{"formula": "amorphous InGaZnO4 (cooled at 3 K/ps)", "case": "Ga atom (bonded to 5 O; 3.43 Å from the defect) at an O vacancy (charge 0; the missing O was bonded to 3 In; nearest metals In at 1.9 Å, In at 2.0 Å, In at 2.1 Å, Zn at 2.9 Å and Ga at 3.4 Å)", "xc": "LAK on r2SCAN geometries", "remark": "such values missed their lab check; a learned potential made the glass", "⁷¹Ga NMR quadrupolar coupling parameter C_Q [MHz]": -21.2}